Calculated properties

low-density amorphous InGaZnO4 (5.24 g/cm³), H that isn't a hydroxyl's at an O vacancy holding one H (charge 0; with one electron trapped on metals) by LAK on r2SCAN geometries (remark: not checked against measurements; a learned potential made the glass; such forms are almost never the stable ones; some sites may ionize in a larger cell; some sites aren't minima in HSE06) => ⟨a_iso(¹H)⟩ over 14 sites 53 MHz, minimum isotropic ¹H hyperfine coupling constant over 14 sites 4 MHz, highest isotropic hyperfine constant a_iso of ¹H across 14 sites 147 MHz, standard deviation (1σ) of the ¹H isotropic hyperfine coupling constant over 14 sites 44 MHz